Relaxed structures from a DFT study of Mn at the Σ9 (114)[1-10] symmetric tilt grain boundary in fcc Ir

They can include metastable forms and reference structures, such as a clean host or a free molecule. Learned potentials proposed many of the starting structures, and made any amorphous part.

A bicrystal and its third vector (Ir199Mn, net moment 3.5 μB), relaxed in r2SCAN:
200
Lattice="10.8752 0 0 5.4376 11.5349 -0.0104 0 -0.0209 23.2783" pbc="T T T"
Ir 4.757 9.442 0.514
Ir 7.477 9.442 0.513
Ir 10.198 9.442 0.514
Ir 12.915 9.455 0.518
Ir 3.399 4.563 0.559
Ir 6.117 4.561 0.555
Ir 8.837 4.561 0.555
Ir 11.556 4.563 0.559
Ir 0.68 0.217 0.77
Ir 3.399 0.217 0.77
Ir 6.117 0.219 0.766
Ir 8.838 0.219 0.766
Ir 6.119 7.222 1.707
Ir 8.836 7.222 1.707
Ir 11.555 7.226 1.708
Ir 14.275 7.226 1.708
Ir 2.04 2.494 1.793
Ir 4.759 2.492 1.788
Ir 7.477 2.491 1.785
Ir 10.196 2.492 1.788
Ir 6.118 9.689 2.721
Ir 8.836 9.689 2.721
Ir 11.549 9.687 2.73
Ir 14.281 9.687 2.73
Ir 4.758 5.176 2.875
Ir 7.477 5.18 2.878
Ir 10.196 5.176 2.875
Ir 12.915 5.178 2.876
Ir 0.68 0.71 3.385
Ir 3.399 0.71 3.385
Ir 6.121 0.713 3.377
Ir 8.834 0.713 3.377
Ir 4.764 7.761 3.962
Ir 7.477 7.766 3.966
Ir 10.191 7.761 3.962
Ir 12.915 7.761 3.962
Ir 3.399 3.261 4.182
Ir 6.121 3.263 4.178
Ir 8.834 3.263 4.178
Ir 11.556 3.261 4.182
Ir 7.477 10.375 4.897
Ir 10.2 10.372 4.88
Ir 12.915 10.374 4.891
Ir 15.63 10.372 4.88
Ir 3.4 5.837 5.196
Ir 6.114 5.828 5.2
Ir 8.84 5.828 5.2
Ir 11.554 5.837 5.196
Ir 2.04 1.361 5.633
Ir 4.757 1.36 5.622
Ir 7.477 1.36 5.625
Ir 10.198 1.36 5.622
Ir 6.121 8.444 6.214
Ir 8.834 8.444 6.214
Ir 11.553 8.44 6.208
Ir 14.277 8.44 6.208
Ir 2.04 3.892 6.458
Ir 4.76 3.889 6.455
Ir 7.477 3.89 6.459
Ir 10.194 3.889 6.455
Ir 11.55 10.969 7.135
Ir 14.28 10.969 7.135
Ir 6.125 10.975 7.152
Ir 8.83 10.975 7.152
Ir 4.763 6.523 7.487
Ir 7.477 6.515 7.488
Ir 10.192 6.523 7.487
Ir 12.915 6.514 7.481
Ir 6.115 1.942 7.907
Ir 8.84 1.942 7.907
Ir 3.402 1.959 7.896
Ir 11.552 1.959 7.896
Ir 4.768 9.046 8.517
Ir 10.186 9.046 8.517
Ir 12.915 9.04 8.513
Ir 7.477 9.065 8.529
Ir 3.403 4.582 8.625
Ir 6.117 4.571 8.629
Ir 8.838 4.571 8.629
Ir 11.552 4.582 8.625
Ir 4.753 0.063 9.442
Ir 10.202 0.063 9.442
Ir 7.477 0.086 9.458
Mn 2.04 0.142 9.612
Ir 3.4 7.121 9.824
Ir 6.118 7.108 9.824
Ir 8.837 7.108 9.824
Ir 11.554 7.121 9.824
Ir 4.749 2.727 10.016
Ir 7.477 2.728 10.015
Ir 10.206 2.727 10.016
Ir 2.04 2.768 10.018
Ir 6.099 9.638 10.792
Ir 8.856 9.638 10.792
Ir 11.56 9.676 10.771
Ir 14.269 9.676 10.771
Ir 3.401 4.848 11.177
Ir 6.117 4.829 11.179
Ir 8.837 4.829 11.179
Ir 11.553 4.848 11.177
Ir 3.387 1.975 12.111
Ir 6.114 2.042 12.136
Ir 8.84 2.042 12.136
Ir 11.568 1.974 12.111
Ir 4.758 6.941 12.207
Ir 10.196 6.941 12.207
Ir 7.477 6.964 12.188
Ir 12.915 6.961 12.198
Ir 10.197 11.258 12.423
Ir 12.915 11.278 12.415
Ir 15.633 11.258 12.423
Ir 7.477 11.206 12.457
Ir 2.04 4.268 13.324
Ir 4.757 4.27 13.33
Ir 7.477 4.266 13.332
Ir 10.198 4.27 13.33
Ir 11.556 9.008 13.44
Ir 14.274 9.008 13.44
Ir 6.116 8.997 13.46
Ir 8.839 8.997 13.46
Ir 2.04 1.803 14.341
Ir 4.753 1.806 14.346
Ir 7.477 1.804 14.349
Ir 10.202 1.806 14.346
Ir 3.397 6.309 14.515
Ir 6.118 6.31 14.515
Ir 8.836 6.31 14.515
Ir 11.558 6.309 14.515
Ir 10.199 10.785 15.033
Ir 12.915 10.787 15.028
Ir 15.631 10.785 15.033
Ir 7.477 10.783 15.063
Ir 3.398 3.729 15.586
Ir 6.117 3.728 15.59
Ir 8.837 3.728 15.59
Ir 11.556 3.729 15.586
Ir 4.755 8.227 15.822
Ir 7.477 8.222 15.827
Ir 10.199 8.227 15.822
Ir 12.915 8.23 15.822
Ir 0.681 1.122 16.522
Ir 3.398 1.122 16.522
Ir 6.116 1.123 16.521
Ir 8.839 1.123 16.521
Ir 4.757 5.654 16.834
Ir 7.477 5.654 16.834
Ir 10.197 5.654 16.834
Ir 12.915 5.654 16.835
Ir 6.115 10.129 17.265
Ir 8.839 10.129 17.265
Ir 11.557 10.129 17.262
Ir 14.273 10.129 17.262
Ir 2.04 3.058 17.842
Ir 4.758 3.057 17.843
Ir 7.477 3.058 17.843
Ir 10.196 3.057 17.843
Ir 6.117 7.598 18.099
Ir 8.838 7.598 18.099
Ir 11.556 7.599 18.1
Ir 14.274 7.599 18.1
Ir 2.04 0.528 18.775
Ir 4.759 0.527 18.773
Ir 7.477 0.526 18.77
Ir 10.196 0.527 18.773
Ir 3.399 4.98 19.121
Ir 6.118 4.98 19.122
Ir 8.837 4.98 19.122
Ir 11.556 4.98 19.121
Ir 4.757 9.544 19.544
Ir 7.477 9.545 19.543
Ir 10.197 9.544 19.544
Ir 12.915 9.544 19.545
Ir 3.399 2.454 20.152
Ir 6.118 2.454 20.15
Ir 8.837 2.454 20.15
Ir 11.556 2.454 20.152
Ir 4.758 6.915 20.275
Ir 7.477 6.917 20.274
Ir 10.197 6.915 20.275
Ir 12.915 6.917 20.277
Ir 6.118 11.403 21.082
Ir 8.837 11.403 21.082
Ir 11.555 11.404 21.081
Ir 14.275 11.404 21.081
Ir 4.758 4.371 21.464
Ir 7.477 4.369 21.465
Ir 10.197 4.371 21.464
Ir 12.915 4.367 21.468
Ir 6.118 8.762 21.657
Ir 8.837 8.762 21.657
Ir 11.556 8.762 21.66
Ir 14.274 8.762 21.66
Ir 2.04 1.793 22.406
Ir 4.758 1.794 22.403
Ir 7.477 1.795 22.401
Ir 10.197 1.794 22.403
Ir 7.477 6.65 22.823
Ir 4.759 6.651 22.824
Ir 10.196 6.651 22.824
Ir 12.915 6.65 22.825
